Computed values

MgZn3Sn2O8 (R-3m) by MACE-MPA-0 (machine-learned potential) -> bulk modulus K 152 GPa